Computed values

We ran DFT (r2SCAN) on an O atom (bonded to 1 In, 2 Ga and 1 Zn; 3.74 Å from the defect) at an O vacancy with one H 5.5 Å away (charge +1; as H on metal; the missing O was bonded to 1 In and 2 Ga; the metals nearest to the vacant site are Ga at 1.8 Å, Ga at 2.1 Å, In at 2.3 Å, Ga at 2.8 Å and Ga at 3.3 Å) in amorphous In-Ga-Zn-O (In:Ga:Zn = 2:3:1) (remark: not checked against measurements; a learned potential made the glass; without the cell's charged background, about 0.2 eV higher per unit of positive charge; with the core hole its sign may differ) and found that its ΔE_B(O 1s, initial state) with respect to the pristine-film O average is 0.63 eV and its O 1s binding energy shift without final-state effects, relative to the same atom in the absence of the defect is 0.01 eV.